First-principles data

DFT-HSE06 run on BiRuF6 (R-3), substitutional Sn impurity at the Ru site, 1/4 substitution finished: calculated largest energy gap near the Fermi level = 1.518 eV, calculated E_LUMO − E_HOMO = 0.000 eV, M_tot per cell = 2 μ_B, highest spin magnetic moment among all atomic sites = 0.595 μ_B
DFT-PBEsol run on La3Pt4Ge2Si2 (Immm) finished: lattice parameter a = 4.134 Å, b = 4.273 Å, unit-cell parameter c = 25.08 Å, calculated density = 10.48 g cm⁻³, average nearest-neighbor distance = 2.638 Å, mean bond length at the La site for 12-fold coordination = 3.228 Å
DFT-HSE06 run on TiAu2Ga (P4/mmm) finished: calculated bandgap energy = 0.00 eV
DFT-r2SCAN run on Cs2Te3 (Immm), (1 0 0) slab, 8.8 Å thick film finished: CBM depth below vacuum = 2.70 eV
BEEF-vdW run on IrPt4Pd3 (I4/mmm) finished: electronic density of states near the Fermi level (within about 0.2 eV) = 1.572 states/eV per atom
DFT-PBEsol run on LaPt4CuAl2 (C2/m) finished: volume per atom = 17.0 Å3/atom
DFT-r2SCAN run on TmAuSn (F-43m) finished: electronic density of states near the Fermi level (within about 0.2 eV) = 2.956 states/eV per atom, mean Fermi speed = 0.682 10⁵ m/s, spin polarisation near the Fermi level = -91.15 %, highest spin magnetic moment among all atomic sites = 1.625 μ_B
MS-PBEl run on Ti3Nb (Amm2) (remark: doubtful: it includes the strain energy of another functional's geometry) finished: enthalpy of formation = 0.06 eV per atom
r²SCAN+SOC run on alpha-tungsten monoboride (I4_1/amd), (1 0 0) slab, 4.7 Å thick film finished: calculated bandgap energy = 0.00 eV [experiment: bulk WB (I41/amd): band gap 0 eV (a metal, no gap)]
r²SCAN+SOC run on Hf2AlN MAX phase (P6_3/mmc), (11-20) slab, 7.9 Å thick film (remark: doubtful: it includes the strain energy of another functional's geometry) finished: specific surface energy = 2.16 J/m2
HSEsol run on Rh2ZnGe (P4/mmm), (1 1 0) slab, 4.2 Å thick film finished: electronic density of states near the Fermi level (within about 0.2 eV) = 0.477 states/eV per atom
DFT-r2SCAN run on Ba3Ga2Ge2 (Immm), (0 1 0) slab, 7.5 Å thick film finished: electronic density of states near the Fermi level (within about 0.2 eV) = 0.608 states/eV per atom
rSCAN run on Zr4In2AlGa (P4/mmm) finished: electronic density of states near the Fermi level (within about 0.4 eV) = 0.571 states/eV per atom
BEEF-vdW run on Y2RhNiAl, thin (100)-oriented layer, ≈8-Å-thick layer with the outermost Al substituted by Zn, indices in the ordered crystal's lattice basis finished: electronic density of states near the Fermi level (within about 0.2 eV) = 0.777 states/eV per atom
DFT-HSE06 run on AgCdGaTe3 (Cm), (0 1 0) slab, 4.4 Å thick film finished: calculated bandgap energy = 2.56 eV
HSE06+D3(BJ) run on Hf3TaSe8 (P2/m) finished: electronic density of states near the Fermi level (within about 0.4 eV) = 0.226 states/eV per atom